First-principles data

[r2SCAN] La2Mo2O7 in #141, S_O (next to 4 La), substitution level 1/28: average DOS within approximately ±0.4 eV of the Fermi level = 0.246 states/eV per atom, spin polarisation in the vicinity of the Fermi level = 99.99 %, cell spin magnetic moment = 16 Bohr magnetons, maximum local spin moment = 1.360 Bohr magnetons
[optB88-vdW] AgCu3Al6 in #156: average DOS within approximately ±0.4 eV of the Fermi level = 0.281 states/eV per atom
[PBEsol] TiW2Al5 in P4/mmm, neutral Al-on-W antisite (next to 12 Al), 32-atom cell: average DOS within approximately ±0.4 eV of the Fermi level = 0.542 states/eV per atom
[rVV10] niobium trisulfide-I in #2, vanadium-on-Nb substitution (site 1 of 2), substitution level 1/8: average DOS within approximately ±0.4 eV of the Fermi level = 0.201 states/eV per atom
[LDA] Sc2CoSi2 in #12: average DOS within approximately ±0.4 eV of the Fermi level = 0.711 states/eV per atom
[r2SCAN] Ti12AgZn3 in #123, V_Ti^0 (site 4 of 5), 32-atom supercell: average DOS within approximately ±0.4 eV of the Fermi level = 1.288 states/eV per atom
[BEEF-vdW] Sr4TaTi3O12 in Im-3m: average DOS within approximately ±0.4 eV of the Fermi level = 0.178 states/eV per atom
[r2SCAN] Sr2MgIn7 in P-4m2, neutral Ar interstitial, 30-atom cell: average DOS within approximately ±0.4 eV of the Fermi level = 0.253 states/eV per atom
[PBEsol] La4Ga2Al in #166, Cu_Ga, substitution level 1/8: average DOS within approximately ±0.4 eV of the Fermi level = 0.923 states/eV per atom
[r²SCAN+SOC] Y8Ge5Te in #82: average DOS within approximately ±0.4 eV of the Fermi level = 0.665 states/eV per atom
[PBEsol] ErPdSb in #216, Co_Pd, substitution level 1/8: average DOS within approximately ±0.4 eV of the Fermi level = 1.921 states/eV per atom, spin polarisation in the vicinity of the Fermi level = -83.56 %, cell spin magnetic moment = 23.09 Bohr magnetons, maximum local spin moment = 2.640 Bohr magnetons
[rVV10] MoVSe4 in #187, Vac_Mo^0, 24-atom supercell: average DOS within approximately ±0.4 eV of the Fermi level = 0.589 states/eV per atom, spin polarisation in the vicinity of the Fermi level = -10.74 %, cell spin magnetic moment = 4.02 Bohr magnetons, maximum local spin moment = 0.878 Bohr magnetons
[r2SCAN] MoReS3Te in #6, Sb_Mo (3-fold site), substitution level 1/4: average DOS within approximately ±0.4 eV of the Fermi level = 0.323 states/eV per atom
[PBEsol] Nb4Mo3Rh in #47, Hf_Nb (next to 4 Mo and 4 Rh), substitution level 1/16: average DOS within approximately ±0.4 eV of the Fermi level = 0.663 states/eV per atom
[PBEsol] Fe3GaAl2 in #123, Mn_Fe (14-fold site), substitution level 1/12: average DOS within approximately ±0.4 eV of the Fermi level = 1.058 states/eV per atom, cell spin magnetic moment = 9.435 Bohr magnetons, maximum local spin moment = 2.374 Bohr magnetons
[LDA] IrNi in R-3m, Cu substituting for Ni, 1 in 16: average DOS within approximately ±0.4 eV of the Fermi level = 1.518 states/eV per atom
[PBEsol+SOC] TaMnNi6 in P4/mmm: average DOS within approximately ±0.4 eV of the Fermi level = 0.608 states/eV per atom, maximum local spin moment = 3.470 Bohr magnetons, maximum on-site orbital magnetic moment (absolute value) = 0.021 Bohr magnetons
[PBEsol] Ti6AuGa5 in Immm, Sc substituting for Ti (next to 2 Au, 6 Ga and 4 Ti), 1 in 18: average DOS within approximately ±0.4 eV of the Fermi level = 0.846 states/eV per atom
[HSE06] Ru2CoNiAl4 in #123: average DOS within approximately ±0.4 eV of the Fermi level = 0.178 states/eV per atom
[PBEsol] NbIr2Co in #123, Fe_Co, substitution level 1/8: average DOS within approximately ±0.4 eV of the Fermi level = 0.660 states/eV per atom
[r2SCAN] Ti2ZnN in P63/mmc, Hg substituting for Zn, 25% Hg: average DOS within approximately ±0.4 eV of the Fermi level = 0.489 states/eV per atom
[HSE06] IrSn in #164: average DOS within approximately ±0.4 eV of the Fermi level = 0.312 states/eV per atom
[HSE06] La6Cu3Zn10In2Ga9 in #3, far configuration (remark: doubtful: the average over energy may be far from the value at the Fermi level itself, and can even change the other way): average DOS within approximately ±0.4 eV of the Fermi level = 0.316 states/eV per atom
[sX-LDA] Mg5Ni in #189, Ca_Mg (next to 10 Mg and 2 Ni), substitution level 1/30: average DOS within approximately ±0.4 eV of the Fermi level = 0.354 states/eV per atom
[HSE06] Pt3Ag in #12, Ag_Pt^0 (next to 3 Ag and 9 Pt), 36-atom supercell: average DOS within approximately ±0.4 eV of the Fermi level = 0.692 states/eV per atom
[HISS] BaCu2GaSe4 in #121: average DOS within approximately ±0.4 eV of the Fermi level = 0.309 states/eV per atom
[PBEsol] Hf5ZrCoIn2 in Amm2: average DOS within approximately ±0.4 eV of the Fermi level = 1.015 states/eV per atom, energy relative to the composition-weighted average of Zr6CoIn2 and Hf6CoIn2 in their P-62m forms = 8.691 meV/atom
[HISS] MgNi3 in #115: average DOS within approximately ±0.4 eV of the Fermi level = 0.528 states/eV per atom
[LDA] Ba4CuAgAu2O8 in #139: average DOS within approximately ±0.4 eV of the Fermi level = 0.742 states/eV per atom
[PBEsol] Mo8P5 in #6, Sb_P (site 3 of 5), substitution level 1/10: average DOS within approximately ±0.4 eV of the Fermi level = 0.620 states/eV per atom
[PBEsol] ScZrP2 in R-3m, Ti substituting for Zr, 1 in 7: average DOS within approximately ±0.4 eV of the Fermi level = 0.376 states/eV per atom
[WC] Rh2Al5 in P63/mmc, Zn substituting for Rh (12-fold site), 1 in 8: average DOS within approximately ±0.4 eV of the Fermi level = 0.261 states/eV per atom